- ZnMgSSe [P3m1], +0.8% strain applied along the [0001] axis: LDA (VWN) theoretical Eg (direct) 1.696 eV
- KLuS2 [R-3m]: HSE06@PBE theoretical Eg (direct) 4.350 eV